DFT results

compound  symmetry  case  functional  result  expt.
MgGa2SiN4  Pmn21  -  G0W0 from r2SCAN (with r2SCAN's spin-orbit coupling added)  calculated direct QP gap (G₀W₀+SOC) 5.06 eV; calculated energy of the minimum direct gap above E_g in G₀W₀ with SO coupling 0.08 eV  -
La2 O5 S2 Zr2  I4/mmm, No. 139  -  a fit to the RPA's screening (on r2SCAN's bands)  inverse screening length 1.33 Å⁻¹  -
scheelite zirconium germanate  -  -  an optimally tuned hybrid (PBE-based, with a spin-orbit correction)  calculated difference between the minimum direct gap and the fundamental gap with the optimally tuned hybrid functional 0.16 eV  -
Ge8 S1 Se7  P-1, No. 2  -  r2SCAN+rVV10  density 5.18 g/cc; ΔE vs. competing phases 30 meV atom⁻¹; crystal binding energy relative to isolated atoms 3.62 eV/atom  -
Ge1 Hg1 O6 Te1  P312, No. 149  -  HSE06  calculated direct band gap 3.19 eV; calculated band-gap energy (incl. SOC) 2.29 eV  -
NbSe4  P-1  -  r2SCAN+rVV10  magnetization M 0.0 μB per atom  -
Ag2 Cs2 F5  Imma, No. 74  -  r2SCAN+rVV10, with independent particles  extinction coefficient κ of the film at a wavelength of 193 nm 0.29; film refractive index at 193 nm 1.66  -
As1 Se2  C2, No. 5  gap: own, wavelength: 589, thickness: 500  r2SCAN with independent particles and r2SCANh's gap, at 589 nm  n at 589 nm (for ħω < direct E_g) 3.196; Δn at 589 nm (for hν < direct E_g) 0.719  -
B1 P2 Ru3 Sc3  P-62m, No. 189  -  PBEsol  ρ(300 K) for 8 nm × 8 nm wire 20.8 micro-ohm cm  -
Nb8Ru  I4/mmm  (301) surface  r2SCAN  work function φ 4.5 eV  -
LiBaP  P63/mmc  -  r2SCAN  heat of formation -1.1 eV/atom  -
C4 Ca1 Ni3 O12  R32, No. 155  -  r2SCAN+U  rigidity modulus 46 GPa; elastic modulus 124 GPa  -
keatite (silicon dioxide)  -  -  r2SCAN+rVV10  heat of formation -3.0 eV/atom  SiO2 (quartz, P3121): formation enthalpy = -914.4 kJ/mol (298 K)
Pt2InBi  P-6m2  -  r2SCAN  magnetization M 0.0 μB per atom  -
Mg3 Se4 Zn1  Pmn2_1, No. 31  -  HSE06  calculated E_gap 3.3 eV  -
C1 Rh3 Sm1  Pm-3m, No. 221  (110) slab  r2SCAN  surface energy σ 1.9 J/m²  -